Computed values

WPtS3Te (No. 156); LDA (remark: doubtful: it includes the strain energy of another functional's geometry); energy of formation -0.39 eV/atom
Rb2SnF2Cl4 (No. 12); AM05; energy of formation -2.06 eV/atom